{"formula": "Ag2CdGeSe4", "sg": "I-4", "xc": "r2SCAN+D3(BJ)-ATM", "remark": "doubtful", "mean high-frequency relative permittivity": 8.468, "static refractive index n(0) averaged over directions": 2.910}